compound & space group & theory & result \\
\hline
Zr4NiCu & I422, #97 & r2SCAN & bare intraband plasma frequency ħω_p 3.33 eV; minimum Drude plasma frequency over polarization directions 3.20 eV; lowest plasmon excitation energy 8.88 eV; −ε′/ε″ (633 nm) 0.60; solar absorptance at zero transmittance 33 %; visible light transmittance of a 10 nm film 24 % \\
CuCo2S4 & Fd-3m & r2SCAN & bare intraband plasma frequency ħω_p 2.53 eV; lowest plasmon excitation energy 4.94 eV; width Δ(ħω) of the transparency band above the plasmon 0.00 eV; solar absorptance at zero transmittance 57 %; visible light transmittance of a 10 nm film 26 %; absorptive part ε2 of the interband dielectric function averaged from 800 to 2500 nm 11 \\
HoNi2B2 & C2/c, #15 & r2SCAN & bare intraband plasma frequency ħω_p 3.50 eV; minimum Drude plasma frequency over polarization directions 2.67 eV; lowest plasmon excitation energy 17.01 eV; −ε′/ε″ (633 nm) 0.06; solar absorptance at zero transmittance 44 %; visible light transmittance of a 10 nm film 29 % \\
NbRh5 & Cmmm, #65 & r2SCAN & bare intraband plasma frequency ħω_p 5.30 eV; minimum Drude plasma frequency over polarization directions 4.50 eV; lowest plasmon excitation energy 9.72 eV; −ε′/ε″ (633 nm) 0.34; solar absorptance at zero transmittance 28 %; visible light transmittance of a 10 nm film 10 % \\